According to PBE0-D3(BJ)/SMD//B3LYP-D4 with no outer waters, ligand exchange between [Hf(HPO$_{4}$)(OH)$_{4}$(H$_{2}$O)]²⁻ and H$_{3}$PO$_{4}$ in water (yielding [Hf(HPO$_{4}$)(H$_{2}$PO$_{4}$)(OH)$_{3}$(H$_{2}$O)]²⁻ + H$_{2}$O) (ligand, in any protonation state: phosphate) (remark: not checked against measurements, and ωB97M-V/SMD's mean absolute error on binding constants is 9.3 log units) has a logarithmic equilibrium constant log K at 25 °C of 14.8.

According to ωB97M-V/SMD//B3LYP-D4 with no outer waters, the aqueous conversion of [Hf(OH)$_{4}$(H$_{2}$O)$_{2}$] and C$_{6}$H$_{6}$O$_{3}$ into [Hf(C$_{6}$H$_{5}$O$_{3}$)(OH)$_{3}$(H$_{2}$O)] with elimination of 2 H$_{2}$O (ligand, in any protonation state: maltolate) (remark: not checked against measurements, and ωB97M-V/SMD's mean absolute error on binding constants is 9.3 log units) has a logarithmic equilibrium constant log K at 25 °C of 8.9 and a standard-state reaction Gibbs free energy (25 °C) of -50.5 kJ mol⁻¹.

According to LC-ωPBE-D3(BJ)/SMD//B3LYP-D4 with no outer waters, [Ge(C$_{6}$H$_{4}$O$_{2}$)(OH)$_{4}$]²⁻(aq) + C$_{6}$H$_{6}$O$_{2}$(aq) ⇌ [Ge(C$_{6}$H$_{4}$O$_{2}$)$_{2}$(OH)$_{2}$]²⁻(aq) + 2 H$_{2}$O (ligand, in any protonation state: catecholate) (remark: not checked against measurements, and ωB97M-V/SMD's mean absolute error on binding constants is 9.3 log units) has a logarithmic equilibrium constant log K at 25 °C of 11.5.

According to LC-ωPBE-D3(BJ)/SMD//B3LYP-D4 with no outer waters, the reaction [MoO$_{4}$]²⁻ + C$_{6}$H$_{6}$O ⇌ [MoO$_{3}$(C$_{6}$H$_{5}$O)(OH)]²⁻ in aqueous solution (ligand, in any protonation state: phenolate) (remark: not checked against measurements, and ωB97M-V/SMD's mean absolute error on binding constants is 9.3 log units) has a logarithmic equilibrium constant log K at 25 °C of -8.3.

According to PBE0-D3(BJ)/SMD//B3LYP-D4 with 12 explicit outer waters, the aqueous ligand substitution [Hf(C$_{5}$H$_{7}$O$_{2}$)(OH)$_{3}$(H$_{2}$O)] + C$_{5}$H$_{8}$O$_{2}$ → [Hf(C$_{5}$H$_{7}$O$_{2}$)$_{2}$(OH)$_{2}$(H$_{2}$O)] + H$_{2}$O (ligand, in any protonation state: acetylacetonate) (remark: not checked against measurements, and ωB97M-V/SMD's mean absolute error on binding constants is 2.5 log units) has a logarithmic equilibrium constant log K at 25 °C of 5.4.

According to PBE0-D3(BJ)/SMD//B3LYP-D4 with 12 explicit outer waters, [VO$_{2}$(OH)$_{2}$]⁻ + C$_{6}$H$_{6}$O$_{2}$ = [VO(C$_{6}$H$_{4}$O$_{2}$)(OH)$_{2}$]⁻ + H$_{2}$O (aqueous) (ligand, in any protonation state: catecholate) (remark: not checked against measurements, and ωB97M-V/SMD's mean absolute error on binding constants is 2.5 log units) has a logarithmic equilibrium constant log K at 25 °C of -1.3.

According to PBE0-D3(BJ)/SMD//B3LYP-D4 with 12 explicit outer waters, the reaction of [Hf(OH)$_{2}$(H$_{2}$O)$_{6}$]²⁺ with C$_{3}$H$_{6}$O$_{3}$ in water to give [Hf(C$_{3}$H$_{4}$O$_{3}$)(H$_{2}$O)$_{6}$]²⁺ and 2 H$_{2}$O (ligand, in any protonation state: L-lactate) (remark: not checked against measurements, and ωB97M-V/SMD's mean absolute error on binding constants is 2.5 log units) has a logarithmic equilibrium constant log K at 25 °C of 9.7.

At the ωB97M-V/C-PCM//B3LYP-D4 with no outer waters level, the aqueous ligand substitution [TeO(OH)$_{2}$(H$_{2}$O)] + H$_{2}$O$_{2}$ → [Te(HO$_{2}$)(OH)$_{3}$] + H$_{2}$O (ligand, in any protonation state: peroxide) (remark: not checked against measurements, and ωB97M-V/SMD's mean absolute error on binding constants is 9.3 log units) shows a logarithmic equilibrium constant log K at 25 °C of 0.2.

At the ωB97M-V/SMD//B3LYP-D4 with no outer waters level, the aqueous ligand substitution [CrO$_{2}$(OH)$_{2}$] + C$_{2}$H$_{2}$O$_{4}$ → [CrO$_{2}$(C$_{2}$O$_{4}$)(H$_{2}$O)] + H$_{2}$O (ligand, in any protonation state: oxalate) (remark: not checked against measurements, and ωB97M-V/SMD's mean absolute error on binding constants is 9.3 log units) shows a logarithmic equilibrium constant log K at 25 °C of -4.8 and a standard-state reaction Gibbs free energy (25 °C) of 27.5 kJ mol⁻¹.

At the ωB97M-V/SMD//B3LYP-D4 with 12 explicit outer waters level, the aqueous conversion of [TaO(OH)$_{3}$(H$_{2}$O)$_{2}$] and C$_{6}$H$_{15}$NO$_{3}$ into [Ta(C$_{6}$H$_{12}$NO$_{3}$)(OH)$_{2}$] with elimination of 4 H$_{2}$O (ligand, in any protonation state: triethanolamine) (remark: not checked against measurements, and ωB97M-V/SMD's mean absolute error on binding constants is 2.5 log units) shows a logarithmic equilibrium constant log K at 25 °C of 8.7 and a standard-state reaction Gibbs free energy (25 °C) of -49.7 kJ mol⁻¹.

At the r2SCAN-D4/SMD//B3LYP-D4 with 12 explicit outer waters level, [WO$_{2}$(C$_{2}$HO$_{4}$)(C$_{2}$O$_{4}$)(H$_{2}$O)]⁻ + C$_{2}$H$_{2}$O$_{4}$ = [WO(C$_{2}$HO$_{4}$)(C$_{2}$O$_{4}$)$_{2}$(H$_{2}$O)]⁻ + H$_{2}$O (aqueous) (ligand, in any protonation state: oxalate) (remark: not checked against measurements, and ωB97M-V/SMD's mean absolute error on binding constants is 2.5 log units; a species may have a lower form) shows a logarithmic equilibrium constant log K at 25 °C of 1.0.

According to PBE0-D3(BJ)/SMD//B3LYP-D4 with no outer waters, the aqueous equilibrium [Ge(OH)4] + C6H6O3 ⇌ [Ge(C6H5O3)(OH)3(H2O)] (ligand, in any protonation state: maltolate) (remark: not checked against measurements, and ωB97M-V/SMD's mean absolute error on binding constants is 9.3 log units) has a logarithmic equilibrium constant log K at 25 °C of -2.4.

At the PBE0-D3(BJ)/SMD//B3LYP-D4 with 12 explicit outer waters level, the reaction [TiO(H$_{2}$O)$_{5}$]²⁺ + C$_{9}$H$_{7}$NO ⇌ [TiO(C$_{9}$H$_{7}$NO)(H$_{2}$O)$_{4}$]²⁺ + H$_{2}$O in aqueous solution (ligand, in any protonation state: 8-hydroxyquinolinate) (remark: not checked against measurements, and ωB97M-V/SMD's mean absolute error on binding constants is 2.5 log units) shows a logarithmic equilibrium constant log K at 25 °C of 7.5.

At the ωB97M-V/SMD//B3LYP-D4 with 12 explicit outer waters plus a DLPNO-CCSD(T) correction found without them level, the aqueous conversion of [Zr(OH)$_{4}$(H$_{2}$O)$_{2}$] and C$_{6}$H$_{15}$NO$_{3}$ into [Zr(C$_{6}$H$_{12}$NO$_{3}$)(OH)(H$_{2}$O)] with elimination of 4 H$_{2}$O (ligand, in any protonation state: triethanolamine) (remark: not checked against measurements, and ωB97M-V/SMD's mean absolute error on binding constants is 2.5 log units) shows a logarithmic equilibrium constant log K at 25 °C of 6.5.

According to r2SCAN-D4/SMD//B3LYP-D4 with 12 explicit outer waters, the reaction [MoO$_{4}$]²⁻ + C$_{6}$H$_{6}$O$_{3}$ ⇌ [MoO$_{3}$(C$_{6}$H$_{5}$O$_{3}$)(OH)]²⁻ in aqueous solution (ligand, in any protonation state: maltolate) (remark: not checked against measurements, and ωB97M-V/SMD's mean absolute error on binding constants is 2.5 log units) has a logarithmic equilibrium constant log K at 25 °C of 0.3.

At the r2SCAN-D4/SMD//B3LYP-D4 with 12 explicit outer waters level, [TiO(OH)$_{4}$]²⁻(aq) + C$_{2}$H$_{6}$O$_{2}$(aq) ⇌ [TiO(C$_{2}$H$_{4}$O$_{2}$)(OH)$_{2}$]²⁻(aq) + 2 H$_{2}$O (ligand, in any protonation state: ethylene glycol) (remark: not checked against measurements, and ωB97M-V/SMD's mean absolute error on binding constants is 2.5 log units) shows a logarithmic equilibrium constant log K at 25 °C of 6.2.